First-principles data

With DFT (r2SCAN), we obtain for TaNbN2 (Pmc21) a DOS within ~0.2 eV of E_F of 0.261 states/eV per atom.
Calculations on MgHfAuZn (F-43m) with DFT (PBEsol) yield a DOS within ~0.2 eV of E_F of 0.364 states/eV per atom, a mean magnitude of the group velocity on the Fermi surface of 6.729 10⁵ m/s, a Hill shear modulus of 46.81 GPa, a polycrystalline Young's modulus (Hill) of 124.0 GPa, an elastic stiffness coefficient c11 of 150.0 GPa and an elastic stiffness coefficient c12 of 101.0 GPa.
Calculations on MoVRuC (P-3m1) with hybrid DFT (HSE06) yield a DOS within ~0.2 eV of E_F of 0.487 states/eV per atom.
Calculations on Ti4CoP (I422) with DFT (PBEsol) yield a DOS within ~0.2 eV of E_F of 1.239 states/eV per atom, a Hill shear modulus of 48.62 GPa, a polycrystalline Young's modulus (Hill) of 132.4 GPa, an elastic stiffness coefficient c11 of 210.3 GPa, an elastic stiffness coefficient c12 of 156.1 GPa and an elastic stiffness coefficient c13 of 121.3 GPa.